Formula  Space group  System  Method  Harmonic wavenumber [cm-1]  Harmonic wavenumber (D in place of the defect's H) [cm-1]
4H-SiC  P63mc, No. 186  As dopant on a Si site complexed with an interstitial H atom (As_Si–H_i), 4H polytype, charge 0, Cs symmetry, local vibrational mode: the 2nd highest of 3  r2SCAN  1462  1076